Relaxed structures from a DFT study of interstitial C at the 30° Shockley partial in C (Fd-3m)

They can include metastable forms and reference structures, such as a clean host or a free molecule. Learned potentials proposed many of the starting structures, and made any amorphous part.

The defect in the dipole's cell (C577), relaxed in r2SCAN:
577
Lattice="13.4648 -12.3769 0.6472 12.7765 12.3769 -0.4994 0 0 10.0687" pbc="T T T"
C 7.854 5.912 -0.188
C 10.813 3.849 -0.062
C 16.621 4.382 -0.065
C 12.256 5.907 -0.06
C 16.61 5.914 -0.081
C 9.327 6.422 -0.125
C 13.71 6.421 -0.053
C 18.054 6.434 -0.121
C 9.339 7.97 -0.119
C 10.812 8.485 -0.06
C 9.403 1.781 -0.026
C 13.777 1.798 0.016
C 10.849 2.308 -0.019
C 15.213 2.318 -0.002
C 15.182 3.859 -0.038
C 12.267 4.366 -0.047
C 13.717 7.961 -0.042
C 15.168 8.471 -0.047
C 10.85 10.033 -0.02
C 15.192 10.01 -0.013
C 12.326 10.547 0.017
C 8.117 -0.293 0.133
C 12.4 -0.263 0.087
C 9.509 0.236 0.076
C 13.833 0.254 0.07
C 8.142 -1.853 0.207
C 6.735 -3.94 0.316
C 6.735 -2.454 0.304
C 19.819 -2.315 0.313
C 21.516 -0.519 0.267
C 5.279 -4.427 0.377
C 19.828 -3.867 0.357
C 21.317 -1.928 0.396
C 3.851 -1.859 0.465
C 3.885 -0.282 0.557
C 2.505 0.25 0.618
C 2.63 1.815 0.738
C 25.876 -0.261 0.757
C 24.456 0.275 0.779
C 4.13 2.315 0.8
C 4.16 3.86 0.86
C 21.667 2.388 1.036
C 21.682 3.915 1.021
C 5.643 4.354 0.972
C 7.117 6.44 1.034
C 8.607 3.84 1.132
C 18.786 4.418 1.129
C 18.781 5.936 1.116
C 6.026 -0.436 1.2
C 7.183 1.743 1.152
C 20.205 1.939 1.206
C 8.639 2.293 1.183
C 17.376 2.34 1.224
C 13.003 3.852 1.224
C 17.351 3.879 1.185
C 10.07 4.362 1.172
C 14.449 4.369 1.217
C 10.061 5.909 1.156
C 14.437 5.908 1.204
C 11.524 6.424 1.189
C 15.884 6.423 1.188
C 11.534 7.97 1.201
C 15.888 7.955 1.193
C 12.998 8.48 1.224
C 14.578 -0.258 1.338
C 11.659 0.25 1.335
C 16.008 0.264 1.318
C 11.595 1.793 1.266
C 15.949 1.809 1.261
C 13.037 2.311 1.26
C 13.031 10.024 1.263
C 14.49 10.538 1.271
C 11.75 -10.534 1.385
C 13.208 -10.024 1.386
C 13.241 -8.481 1.431
C 14.703 -7.974 1.445
C 13.236 -3.859 1.442
C 13.202 -2.319 1.409
C 10.289 -1.815 1.419
C 14.644 -1.802 1.402
C 10.228 -0.273 1.361
C 18.864 -0.218 1.385
C 21.315 0.085 1.37
C 7.347 0.202 1.35
C 10.353 -7.955 1.478
C 10.354 -6.423 1.486
C 14.713 -6.43 1.465
C 11.802 -5.91 1.463
C 16.176 -5.922 1.494
C 11.789 -4.374 1.453
C 16.167 -4.374 1.485
C 8.887 -3.88 1.5
C 17.628 -3.856 1.521
C 8.862 -2.344 1.466
C 17.6 -2.307 1.478
C 19.064 -1.762 1.508
C 19.115 -6.458 1.612
C 7.456 -5.932 1.568
C 7.45 -4.414 1.56
C 6.009 -1.908 1.55
C 20.586 -4.372 1.669
C 4.556 -3.915 1.658
C 4.572 -2.392 1.67
C 22.069 -3.873 1.77
C 22.084 -2.32 1.784
C 4.738 0.213 1.79
C 20.079 0.478 1.784
C 23.572 -1.795 1.877
C 1.784 -0.271 1.857
C 0.366 0.261 1.891
C 23.695 -0.212 2.02
C 4.865 1.764 2.055
C 22.354 0.468 2.242
C 22.405 1.96 2.281
C 6.386 2.245 2.299
C 6.385 3.821 2.28
C 7.858 4.352 2.349
C 20.956 4.437 2.313
C 7.855 5.915 2.329
C 19.484 2.492 2.429
C 19.492 3.965 2.387
C 16.61 5.916 2.436
C 9.325 6.429 2.392
C 18.055 6.437 2.397
C 9.334 7.984 2.401
C 9.395 1.779 2.494
C 13.778 1.799 2.533
C 18.078 1.858 2.497
C 10.846 2.305 2.499
C 15.212 2.32 2.515
C 10.812 3.848 2.455
C 15.182 3.86 2.479
C 12.266 4.366 2.469
C 16.621 4.384 2.452
C 12.255 5.908 2.455
C 13.71 6.422 2.463
C 13.719 7.963 2.473
C 10.807 8.494 2.453
C 15.173 8.474 2.468
C 10.834 10.045 2.494
C 15.205 10.015 2.5
C 12.315 10.551 2.532
C 13.914 -10.548 2.628
C 12.406 -0.262 2.603
C 16.703 -0.246 2.614
C 9.47 0.238 2.606
C 13.837 0.256 2.586
C 18.077 0.279 2.586
C 11.062 -9.971 2.693
C 15.387 -10.035 2.652
C 11.082 -8.451 2.719
C 15.425 -8.492 2.704
C 12.528 -7.952 2.703
C 12.533 -6.419 2.717
C 13.985 -5.911 2.719
C 9.618 -4.383 2.746
C 13.972 -4.372 2.711
C 11.058 -3.863 2.713
C 15.424 -3.859 2.722
C 11.027 -2.324 2.68
C 15.387 -2.318 2.685
C 8.12 -1.835 2.729
C 12.462 -1.805 2.657
C 16.831 -1.793 2.694
C 8.026 -0.301 2.661
C 16.899 -7.99 2.752
C 8.183 -6.428 2.805
C 16.911 -6.438 2.771
C 9.629 -5.912 2.759
C 18.382 -5.927 2.835
C 18.379 -4.362 2.818
C 6.716 -3.896 2.837
C 6.702 -2.353 2.825
C 5.276 -4.417 2.895
C 19.856 -3.831 2.882
C 19.853 -2.251 2.861
C 3.886 -1.859 2.978
C 21.38 -1.749 3.063
C 3.991 -0.302 3.059
C 2.553 0.246 3.116
C 2.642 1.81 3.249
C 25.865 -0.258 3.275
C 24.446 0.282 3.311
C 20.2 0.49 3.325
C 4.136 2.308 3.312
C 21.557 -0.159 3.41
C 4.165 3.859 3.373
C 21.67 2.454 3.548
C 5.645 4.355 3.487
C 7.12 6.444 3.549
C 20.232 1.962 3.624
C 8.604 3.837 3.649
C 21.68 3.951 3.555
C 18.777 5.944 3.646
C 7.162 1.736 3.678
C 8.632 2.287 3.702
C 13.003 3.852 3.74
C 17.344 3.886 3.712
C 10.069 4.36 3.687
C 14.449 4.37 3.734
C 18.779 4.433 3.664
C 10.061 5.908 3.67
C 14.437 5.907 3.72
C 11.525 6.423 3.703
C 15.883 6.422 3.705
C 11.535 7.97 3.714
C 15.886 7.953 3.711
C 13 8.48 3.737
C 18.921 -0.196 3.831
C 11.663 0.25 3.844
C 11.596 1.793 3.781
C 15.94 1.812 3.788
C 13.037 2.312 3.777
C 17.363 2.348 3.751
C 13.033 10.023 3.774
C 14.495 10.537 3.781
C 11.754 -10.525 3.912
C 13.21 -10.021 3.907
C 13.243 -8.477 3.95
C 13.2 -2.318 3.929
C 10.29 -1.815 3.931
C 14.64 -1.801 3.923
C 10.235 -0.271 3.868
C 14.567 -0.257 3.869
C 7.272 0.2 3.934
C 15.987 0.265 3.852
C 14.704 -7.971 3.964
C 10.355 -7.938 4.001
C 10.357 -6.414 4.007
C 14.714 -6.427 3.982
C 11.804 -5.905 3.983
C 16.178 -5.918 4.011
C 11.79 -4.371 3.972
C 16.169 -4.37 4.002
C 8.887 -3.879 4.012
C 13.235 -3.858 3.961
C 17.633 -3.847 4.039
C 8.863 -2.344 3.978
C 17.602 -2.296 3.995
C 19.07 -1.74 4.023
C 19.118 -6.454 4.128
C 7.454 -5.927 4.081
C 7.45 -4.412 4.069
C 20.592 -4.363 4.187
C 4.552 -3.918 4.181
C 4.562 -2.399 4.206
C 5.984 -1.906 4.16
C 22.072 -3.864 4.29
C 22.102 -2.306 4.338
C 23.597 -1.809 4.415
C 1.798 -0.272 4.358
C 4.661 0.218 4.372
C 0.379 0.259 4.392
C 5.972 -0.434 4.522
C 23.696 -0.241 4.56
C 4.845 1.773 4.583
C 22.256 0.315 4.662
C 22.358 1.879 4.746
C 6.379 2.257 4.819
C 6.382 3.824 4.798
C 20.956 4.44 4.835
C 7.856 5.914 4.843
C 19.525 2.386 4.924
C 19.512 3.921 4.901
C 7.858 4.351 4.865
C 9.328 6.425 4.904
C 18.052 6.439 4.918
C 9.341 7.977 4.913
C 9.403 1.78 5.008
C 18.109 1.841 5.003
C 10.849 2.307 5.014
C 15.208 2.321 5.035
C 10.814 3.847 4.97
C 15.179 3.861 4.998
C 12.267 4.365 4.985
C 16.617 4.386 4.972
C 12.257 5.906 4.971
C 16.608 5.917 4.956
C 13.711 6.42 4.979
C 13.719 7.96 4.989
C 10.817 8.484 4.969
C 15.17 8.47 4.985
C 10.858 10.027 5.013
C 15.194 10.009 5.018
C 12.333 10.544 5.046
C 13.923 -10.548 5.141
C 12.397 -0.262 5.124
C 16.755 -0.243 5.116
C 9.509 0.236 5.11
C 13.828 0.255 5.108
C 18.189 0.298 5.078
C 13.774 1.799 5.053
C 11.042 -10.007 5.202
C 15.393 -10.037 5.166
C 11.069 -8.467 5.236
C 15.428 -8.493 5.219
C 12.523 -7.962 5.221
C 12.53 -6.422 5.235
C 13.984 -5.913 5.237
C 13.972 -4.371 5.228
C 11.056 -3.861 5.231
C 15.426 -3.857 5.239
C 11.023 -2.323 5.198
C 15.39 -2.314 5.202
C 8.143 -1.853 5.242
C 12.458 -1.805 5.175
C 16.84 -1.788 5.209
C 8.117 -0.293 5.168
C 16.901 -7.991 5.267
C 8.178 -6.421 5.329
C 16.912 -6.438 5.286
C 9.627 -5.909 5.279
C 9.615 -4.38 5.266
C 18.379 -4.363 5.334
C 6.735 -2.453 5.339
C 18.382 -5.928 5.35
C 5.278 -4.424 5.414
C 6.735 -3.938 5.352
C 19.853 -3.833 5.397
C 19.85 -2.253 5.381
C 3.852 -1.86 5.497
C 21.376 -1.772 5.601
C 3.889 -0.282 5.587
C 2.511 0.25 5.647
C 25.891 -0.264 5.778
C 24.476 0.266 5.811
C 2.633 1.815 5.771
C 4.131 2.315 5.834
C 21.511 -0.212 5.89
C 4.162 3.861 5.893
C 21.67 2.402 6.049
C 5.644 4.355 6.005
C 21.682 3.923 6.062
C 7.12 6.437 6.064
C 6.026 -0.436 6.234
C 7.184 1.743 6.186
C 20.231 1.916 6.178
C 8.639 2.292 6.217
C 8.608 3.837 6.165
C 17.349 3.882 6.223
C 10.072 4.358 6.202
C 18.784 4.422 6.17
C 10.064 5.901 6.184
C 14.437 5.908 6.239
C 18.779 5.939 6.158
C 11.528 6.418 6.219
C 15.884 6.423 6.224
C 11.541 7.961 6.231
C 15.888 7.955 6.228
C 11.594 1.793 6.302
C 15.948 1.811 6.299
C 13.036 2.312 6.296
C 17.374 2.344 6.26
C 13.003 3.853 6.259
C 14.449 4.37 6.253
C 13.004 8.475 6.255
C 13.042 10.018 6.293
C 14.498 10.535 6.301
C 11.759 -10.539 6.417
C 13.214 -10.026 6.418
C 13.201 -2.318 6.445
C 14.643 -1.801 6.438
C 10.228 -0.272 6.396
C 14.576 -0.257 6.377
C 18.891 -0.207 6.367
C 7.347 0.202 6.384
C 11.659 0.25 6.371
C 16.005 0.266 6.357
C 13.243 -8.482 6.465
C 10.353 -7.952 6.516
C 14.705 -7.974 6.48
C 10.355 -6.421 6.523
C 14.714 -6.43 6.499
C 11.802 -5.91 6.499
C 16.177 -5.921 6.528
C 11.789 -4.373 6.489
C 16.168 -4.373 6.518
C 8.886 -3.879 6.536
C 13.235 -3.859 6.478
C 8.861 -2.343 6.502
C 17.598 -2.303 6.511
C 10.289 -1.815 6.455
C 19.057 -1.755 6.54
C 20.218 0.436 6.499
C 19.117 -6.457 6.644
C 7.454 -5.928 6.609
C 7.449 -4.411 6.599
C 17.63 -3.852 6.554
C 6.009 -1.908 6.585
C 20.594 -4.375 6.699
C 4.556 -3.914 6.694
C 4.572 -2.392 6.705
C 22.081 -3.886 6.798
C 22.117 -2.341 6.839
C 4.739 0.213 6.824
C 23.622 -1.831 6.92
C 1.796 -0.272 6.884
C 0.387 0.256 6.914
C 23.762 -0.263 7.036
C 22.377 0.27 7.079
C 4.865 1.763 7.089
C 22.399 1.852 7.233
C 6.385 2.244 7.333
C 6.384 3.818 7.314
C 20.961 4.424 7.346
C 19.511 2.446 7.43
C 19.505 3.936 7.413
C 7.858 4.347 7.381
C 7.856 5.906 7.36
C 9.332 6.411 7.417
C 18.056 6.435 7.435
C 9.346 7.948 7.421
C 9.394 1.779 7.528
C 18.102 1.846 7.519
C 10.846 2.305 7.534
C 10.812 3.847 7.489
C 15.183 3.859 7.515
C 12.267 4.365 7.504
C 16.623 4.382 7.488
C 12.257 5.906 7.49
C 16.611 5.915 7.473
C 13.711 6.421 7.498
C 13.721 7.961 7.508
C 10.821 8.471 7.484
C 15.174 8.473 7.504
C 10.866 10.012 7.526
C 15.207 10.015 7.535
C 12.406 -0.262 7.64
C 16.735 -0.246 7.639
C 9.469 0.239 7.641
C 13.839 0.256 7.623
C 18.132 0.282 7.591
C 13.78 1.799 7.569
C 15.216 2.319 7.551
C 12.338 10.538 7.562
C 13.923 -10.551 7.658
C 11.057 -10.016 7.707
C 15.391 -10.036 7.684
C 11.074 -8.475 7.749
C 15.426 -8.493 7.737
C 12.524 -7.965 7.736
C 13.971 -4.373 7.745
C 11.058 -3.864 7.748
C 11.027 -2.325 7.715
C 15.389 -2.317 7.719
C 12.462 -1.805 7.692
C 16.835 -1.793 7.726
C 8.025 -0.301 7.696
C 16.899 -7.991 7.785
C 8.184 -6.435 7.843
C 12.53 -6.425 7.751
C 16.91 -6.44 7.804
C 9.629 -5.915 7.795
C 13.983 -5.915 7.753
C 9.618 -4.385 7.782
C 18.378 -4.37 7.848
C 15.424 -3.86 7.755
C 8.119 -1.834 7.764
C 18.381 -5.932 7.866
C 5.276 -4.417 7.932
C 6.716 -3.896 7.873
C 19.855 -3.847 7.908
C 6.701 -2.352 7.861
C 19.859 -2.277 7.882
C 3.886 -1.859 8.014
C 21.411 -1.816 8.07
C 3.992 -0.302 8.095
C 2.555 0.245 8.151
C 20.302 0.41 8.21
C 21.638 -0.25 8.252
C 25.902 -0.267 8.291
C 24.506 0.256 8.314
C 2.642 1.809 8.283
C 4.135 2.307 8.347
C 4.163 3.856 8.407
C 21.69 2.377 8.545
C 5.643 4.35 8.521
C 20.273 1.881 8.604
C 21.692 3.906 8.572
C 7.116 6.43 8.58
C 7.161 1.735 8.713
C 8.632 2.286 8.737
C 8.603 3.836 8.684
C 17.353 3.876 8.743
C 10.07 4.358 8.723
C 18.79 4.409 8.692
C 10.062 5.904 8.705
C 18.783 5.932 8.678
C 11.526 6.42 8.741
C 15.883 6.422 8.74
C 15.886 7.953 8.747
C 18.992 -0.221 8.817
C 11.596 1.793 8.817
C 15.952 1.808 8.819
C 13.038 2.312 8.812
C 17.381 2.337 8.78
C 13.004 3.852 8.775
C 14.449 4.369 8.769
C 14.437 5.907 8.756
C 11.539 7.964 8.752
C 13.002 8.477 8.775
C 13.038 10.021 8.812
C 14.497 10.536 8.819
C 11.763 -10.547 8.932
C 13.212 -10.027 8.936
C 10.235 -0.271 8.903
C 14.579 -0.258 8.901
C 11.663 0.25 8.879
C 16.011 0.263 8.881
C 13.242 -8.484 8.982
C 10.354 -7.959 9.029
C 14.703 -7.974 8.997
C 10.356 -6.426 9.038
C 14.713 -6.431 9.016
C 11.802 -5.912 9.016
C 16.176 -5.922 9.045
C 11.789 -4.375 9.006
C 16.168 -4.374 9.034
C 8.887 -3.881 9.046
C 13.235 -3.86 8.995
C 8.863 -2.344 9.013
C 13.201 -2.319 8.963
C 17.604 -2.303 9.02
C 10.29 -1.815 8.966
C 14.644 -1.802 8.956
C 19.075 -1.767 9.04
C 7.271 0.2 8.969
C 7.456 -5.935 9.114
C 7.45 -4.415 9.104
C 17.631 -3.856 9.069
C 19.114 -6.463 9.161
C 20.587 -4.391 9.214
C 4.552 -3.918 9.216
C 4.562 -2.399 9.242
C 5.983 -1.905 9.196
C 22.084 -3.923 9.295
C 22.111 -2.419 9.307
C 23.626 -1.848 9.427
C 1.798 -0.272 9.398
C 4.659 0.218 9.409
C 0.38 0.258 9.429
C 23.785 -0.279 9.521
C 22.41 0.209 9.494
C 5.971 -0.434 9.558
C 4.844 1.773 9.618
C 22.38 1.808 9.753
C 6.381 3.823 9.833
C 6.378 2.257 9.854
C 19.526 3.89 9.926
C 7.857 4.351 9.901
C 20.964 4.413 9.857
C 18.125 1.824 10.034
C 19.543 2.333 9.957
C 16.781 -0.249 10.144
C 18.237 0.293 10.107
C 13.92 -10.551 10.175
C 11.042 -10.027 10.225
C 15.39 -10.038 10.201
C 11.024 -2.325 10.232
C 15.395 -2.315 10.235
C 12.46 -1.806 10.209
C 16.849 -1.792 10.24
C 11.067 -8.481 10.265
C 15.425 -8.495 10.253
C 12.521 -7.968 10.253
C 16.898 -7.995 10.302
C 12.528 -6.427 10.268
C 16.908 -6.445 10.32
C 9.627 -5.917 10.31
C 13.983 -5.915 10.27
C 9.615 -4.385 10.298
C 13.972 -4.373 10.262
C 11.056 -3.864 10.265
C 15.427 -3.859 10.272
C 8.182 -6.436 10.356
C 18.375 -5.939 10.384
C 18.369 -4.384 10.366
